short-circuited Ti/wz-ZnO/Ti heterostructure with all layers (0001)-oriented, thickness 8 cation planes, hcp Ti electrodes strained to the film's lattice, monodomain
functional: r2SCAN+rVV10
remark: not checked against measurements
lower principal epitaxial strain of the electrode on the film (tensile positive): -4.5 %
maximum principal strain of the electrode matched to the film (tensile positive): -4.5 %